DFT results

[r²SCAN] MgLuCu2 (space group Fm-3m): bulk modulus = 82 GPa
[GGA-PBEsol] YZr3 (space group No. 187): bulk modulus = 79 GPa
[PET-OMat-S (machine-learned potential)] ZrTaV2Ge2 (space group No. 99): bulk modulus = 165 GPa
[MACE-MPA-0 (machine-learned potential)] Y6Sb3TeSe2 (space group No. 12): bulk modulus = 60 GPa
[GGA-PBEsol] NbVPd2 (space group No. 123): bulk modulus = 217 GPa
[PET-OMat-S (machine-learned potential)] ZnCd3Se2Te2 (space group Cmm2): bulk modulus = 41 GPa
[EAM (force field)] Ni5Ag (space group No. 123): bulk modulus = 132 GPa
[GGA-PBEsol] Fe6SnSi (space group No. 123): bulk modulus = 203 GPa
[PET-OMAD-S (machine-learned potential)] Cd4SSe2Te (space group No. 38): bulk modulus = 49 GPa
[EAM (force field)] Ti2CuAl (space group P4/mmm) (remark: doubtful: it relaxed to a cell whose proportions differ from the given one's by over 8%): bulk modulus = 103 GPa
[PET-MAD-S 1.6 (machine-learned potential)] Ta2MoN3 (space group No. 155): bulk modulus = 260 GPa
[MACE-MPA-0 (machine-learned potential)] Mg2Sc2Ni (space group No. 139): bulk modulus = 56 GPa
[SevenNet-0 (machine-learned potential)] SrLaAg2Si2 (space group P-3m1): bulk modulus = 51 GPa
[PET-OMat-S (machine-learned potential)] RbRhF6 (space group No. 166): bulk modulus = 15 GPa
[GGA-PBEsol] Cd3Hg2S4Te (space group No. 160): bulk modulus = 55 GPa
[GGA-PBEsol] CrZnAl2 (space group No. 119): bulk modulus = 138 GPa